With RPBE//r2SCAN+rVV10, we obtain for the reaction Ga(C2H5)3(g) → Ga(C2H5)2* + C2H5* (dissociative adsorption; Ga(C2H5)2 goes to the Si rest atom and C2H5 to the Si adatom) at an adatom and the nearest rest atom (bare Si and bare Si) on clean Si(111)-2x2, adatom model (A = 1.54 nm² per surface cell) (remark: r2SCAN+rVV10 missed its lab check on barriers) an activation barrier from the adsorbed state of 0.08 eV, a TS energy vs. separated reactants of 0.10 eV and a reverse activation energy of 1.72 eV.

With r2SCAN+rVV10, we obtain for the nonpolar Pbcn phase of Hf0.5Zr0.5O2 with 3.12% cation-site Sc and 1.56% anion-site H substitution (relaxed lattice parameters and positions (zero stress), one Zr16Hf15ScO63H SQS, no configurational averaging) (remark: not checked against measurements) a ΔE relative to the polar Pca2_1 phase of 95.4 meV per formula unit.

Calculations on the boron interstitial (B_i) in trimolybdenum silicide (Mo3Si) (No. 223) (most favorable position, B surrounded by 1 Si and 4 Mo atoms) with DFT (r2SCAN) yield a lowest of the three local vibrational mode energies of B (host atoms fixed) of 44 meV, a ħω_2 of B in the frozen host (ω1 ≤ ω2 ≤ ω3) of 59 meV and a vibrational quantum hν of B in a rigid host (stiffest of three modes) of 128 meV.

With r2SCAN on r2SCAN+rVV10 geometries, we obtain for a proton bound to O at the head-to-tail 90° domain wall on (101) in tetragonal PbTiO3 (charge: +1, defect position (nonpolar parent cell): (0, 0.5, 0.5), domain-wall area per defect: 89 Å²) (remark: not checked against measurements; a lower bound) an energy barrier for moving the defect-free domain wall over the same wall area of 0.047 eV.

Calculations on an O atom (neighbours In at 2.12 Å (which has 5 O), In at 2.15 Å (5 O), In at 2.18 Å (6 O), In at 2.36 Å (6 O)) in amorphous In-Ga-Zn oxide (In:Ga:Zn = 3:1:1) (defect-free, quenched sample 5, 1 eV broadening, energy scale calibrated to ZnO's measured peak) with r2SCAN with a full core hole (remark: such values missed their lab check; a learned potential made the glass) yield an oxygen K-edge XAS onset (0.25 Mb cross-section threshold) of 531.54 eV, a center of mass of the O K-edge XAS spectrum between 528 and 548 eV of 538.33 eV, an energy position of peak 1 of 3 in the O K-edge X-ray absorption near-edge structure of 533.0 eV, an energy position of oxygen K-edge XANES peak 2 of 3 of 539.7 eV and a photon energy at the 3rd of 3 O K-edge absorption maxima of 546.5 eV.

Calculations on octafluorocyclobutane adsorbed on fluorinated anatase TiO2(101), with 5.2 terminal F and 5.2 bridging F per nm² (associative (non-dissociative) adsorption at 0.86 nm⁻²) with ωB97M-V//r2SCAN+rVV10 (remark: not checked against measurements) yield an adsorbate binding energy Eb (more negative = stronger binding) of -0.36 eV.

Calculations on P on Bi's site in rhombohedral Bi2Te3 (R-3m) with r2SCAN+rVV10 yield a Bader charge of the P atom in charge state 0 of -0.05 e.

Calculations on the reaction SiI2OCH3* → SiIOCH3* + I* on Si-terminated ZrSi2(021) (axes c < a < b) with optB88-vdW//rev-vdW-DF2 (remark: not checked against measurements) yield a ΔrE for separately adsorbed species of -0.54 eV.

With PBEsol on r2SCAN+rVV10 geometries, we obtain for a free-standing (111) slab of polar orthorhombic (Pca21) ZrO2 with 6 cation layers (polar axis c, with 1 × (OH⁻ added on the positive face and H⁺ added on the negative face), doped with 2 N for O and 1 O vacancy per 46 Å² cell, dopants in the outermost cation layer at the polarization's negative face) (remark: not checked against measurements; includes a lasting rearrangement of the host; sensitive to the arrangement of H) a change in vacuum-level offset upon doping (positive-polarization face minus negative-polarization face) of -0.21 eV.

Calculations on Sr-doped polar orthorhombic (Pca2_1) HfO2 with Sr on 3.12% of cation sites, compensating vacancies on 1.56% and uncompensated vacancies on 1.56% of the O sites (no applied stress, one quasirandom Hf31SrO62 supercell, single-domain homogeneous reversal by way of the T phase (P4_2/nmc)) with DFT (r2SCAN) (remark: not checked against measurements; the tetragonal structure is distorted) yield a polarisation switching barrier of 69.6 meV per formula unit, an energy of the switched state referenced to the as-built state, dopants staying on the same sites of 36.9 meV per formula unit and a ½ΔP on switching, c-axis component of 47.5 μC cm⁻².

With RPBE//r2SCAN+rVV10, we obtain for the reaction OH* → O* + H* (ligand's decomposition on a metal; following H2O → OH* + H) on bare Cu(111) (0.88 nm² cell) (remark: not checked against measurements) a reaction energy of 0.70 eV and a ΔEr to the product at the lowest-energy site found of 0.62 eV.

With ωB97X-D3(BJ), we obtain for the TS for gas-phase protolytic ligand exchange between Ti(CH3)Cl3 and HN(CH3)2 forming Ti(N(CH3)2)(CH3)Cl2 with release of HCl (along the singlet reaction coordinate) a r_Ti–Cl (breaking bond) of 3.23 Å, a bond order (Mayer) of the Ti–Cl bond undergoing cleavage of 0.21, a r_H–N (breaking bond) of 1.44 Å, a bond order (Mayer) of the H–N bond undergoing cleavage of 0.23, a length of the forming Ti–N bond of 1.92 Å and a Mayer bond order of the forming Ti-N bond of 0.88.